Simulation summary

1. Ta2Nb5VN8 [P3m1], at a pressure of 9 GPa: DFT (r2SCAN) (V − V0)/V0 -3.503 %
2. AuCo4In3 [P-6m2], at a pressure of 2.5 GPa: DFT (PBEsol) (V − V0)/V0 -2.481 %
3. ScGa2AlN4 [P-42m], at a pressure of 16 GPa: DFT (PBEsol) (V − V0)/V0 -7.435 %
4. WMoP2Br2 [P-6m2], at a pressure of 0.5 GPa: rev-vdW-DF2 (V − V0)/V0 -0.770 %
5. Si5C3Ge2 [R3m], at a pressure of 2.5 GPa: DFT (PBEsol) (V − V0)/V0 -1.912 %
6. MgCu3S4 [P4mm], at a pressure of 8 GPa: DFT (PBE) (V − V0)/V0 -15.36 %
7. KAuSeO6 [P312], at a pressure of 4 GPa: DFT (PBE) (V − V0)/V0 -7.390 %
8. LiZn4PBi2 [P4/mmm], at a pressure of 1.5 GPa: DFT (PBEsol) (V − V0)/V0 -4.184 %
9. MgGeO2 [P4mm], at a pressure of 6 GPa: rev-vdW-DF2 (V − V0)/V0 -14.64 %
10. IrCuAl6 [P-6m2], at a pressure of 10 GPa: DFT (PBE) (V − V0)/V0 -7.123 %
11. MgCd2Mn3Te6 [P4/mmm], at a pressure of 1 GPa: DFT (PBEsol) (V − V0)/V0 -1.817 %
12. Sn2HfTiO6 [I4mm], at 12 GPa: DFT (PBEsol) (V − V0)/V0 -7.563 %
13. YInN2 [P-3m1], at 6 GPa: DFT (PBEsol) (V − V0)/V0 -3.197 %
14. Ba2FeMoSe6 [I4/m], at 4.5 GPa: DFT (PBEsol) (remark: doubtful) (V − V0)/V0 -6.977 %
15. HZO (HfZrO4) [R-3m], at a pressure of 6 GPa: DFT (r2SCAN) (V − V0)/V0 -2.122 %
16. Pb2NCl [R-3m], at a pressure of 3 GPa: DFT (PBE) (V − V0)/V0 -4.971 %